First-principles data

When a Ga atom (bonded to 5 O; to 4 O without the defect; 2.63 Å from the defect) at interstitial H (charge -1; as a hydroxyl; nearest metals Ga at 2.6 Å, Ga at 2.6 Å, Zn at 3.1 Å, Zn at 3.1 Å and Zn at 3.2 Å) in amorphous InGaZnO₄ cooled from the melt at 3 K/ps is calculated with HSE06 on r2SCAN geometries (remark: such values missed their lab check; a learned potential made the glass; metals trap two of the electrons, and in HSE06 such forms are almost never as stable as charge +1; includes a lasting rearrangement of the glass), the ⁷¹Ga quadrupolar coupling constant C_Q is 23.5 MHz. We ran rev-vdW-DF2 on the reaction Ru(PhEt)(chd)* → Ru(cyclo[CH2CHCHCHCHCH])(PhEt)* + H* on Ru(0001) precovered with 3.8 NH per nm² (1.59 nm² cell, PhEt: ethylbenzene, chd: 1,3-cyclohexadiene) (remark: this method missed its lab check on clean surfaces' barriers) and found that its activation energy (E_a) relative to the adsorbed reactant state is 1.08 eV and its change in apparent activation energy relative to the clean surface, both measured from the gas phase is 0.54 eV. When the gas-phase dissociative ionization e⁻ + SnMe(OH)2 → Sn(OH)2⁺ + CH3 + 2 e⁻ is calculated with B2GP-PLYP-D3(BJ)//ωB97X-D3(BJ) (remark: not checked against measurements), the 0 K thermochemical threshold energy is 10.18 eV. When an isolated pair of neutral B and Sr atoms (lowest electronic state found, head-on collision, by centre-of-mass energy) is calculated with scalar-relativistic CCSD(T) (remark: not checked against measurements), the r_min(E = 1000 eV) is 0.3721 Å and the r_min(E = 3000 eV) is 0.2243 Å. We ran GGA-PBEsol on the band of the skeletal bend at CH bonded to two C (the lower in wavenumber of 2 such; one mode per cell) at the reacting site after the step O-H* + SiPh(OMe)3 → O-SiPh(OMe)2* + MeOH on hydroxylated α-cristobalite SiO₂(101) (single silanols, 4.9 OH/nm²) (1.6 nm² supercell) (remark: not checked against measurements; the product may have lower forms) and found that its IR intensity per cell with the field normal to the surface is 0.0 km/mol. When the reaction Al-O + NH3 → Al-NH2 + H-O of one molecule with one Al-O bond in Zr₂Al₂O₇ glass (attack on Al with 5 O ligands, at one bond of length 1.85 Å selected for a low TS, leaving O attached to 1 Al and 3 Zr at 91°, 101° and 110° relative to the bond) is calculated with PBE0-D3(BJ) on r2SCAN+rVV10 geometries (remark: the same calculation in r2SCAN+rVV10 missed its lab check on reaction energies; a learned potential made the glass; other bonds change too; the search is unsure in glasses with a metal; the attacked bond doesn't fully break), the net reaction energy E_rxn (reference: molecule in vacuum and empty glass matrix, negative values favorable) is 0.63 eV. We ran harmonic transition-state theory on rev-vdW-DF2 on the surface reaction CH₃C(C)(CH₃)NH₂_ads → CH₃C(C)(CH₂)NH₂_ads + H_ads on single-crystal Co(0001) (remark: this method missed its lab check on barriers; the barrier may be too low, as DFT didn't follow the whole path) and found that its 200 °C forward rate constant, log10(k/s⁻¹) is 1.5, its 300 °C forward rate constant, log10(k/s⁻¹) is 3.4, its 400 °C forward rate constant, log10(k/s⁻¹) is 4.8 and its log10 of the site-normalized backward rate constant in s⁻¹ at unit coverages, 300 °C is 5.3. When Tc_Si in 4H-SiC (most stable configuration of each charge state) is calculated with HSE (remark: its two charges lie on unlike sites or axes; not checked against measurements), the transition level ε(0/−) measured from the VBM is 2.38 eV, the pressure coefficient of the (0/-1) charge transition level with respect to the valence band edge is 5 meV/GPa and the pressure coefficient of the energy separation from the (0/-1) level up to the CBM is -2 meV/GPa.